| Formula | Space group | System | Theory | Remark | Equilibrium activation energy Q for diffusion via Hf vacancies in the Hf-rich limit, measured from its lowest-energy site [eV] | C-rich equilibrium activation enthalpy of diffusion via V_Hf, with its most stable site as the zero of energy [eV] |
|---|---|---|---|---|---|---|
| HfC | Fm-3m | dissolved Os, rich limits set by the pure elements or spontaneous vacancies, ignoring other compounds | optB86b-vdW on r²SCAN geometries | the same calculation in r2SCAN missed its lab check; this route is in doubt | 12.18 | 10.76 |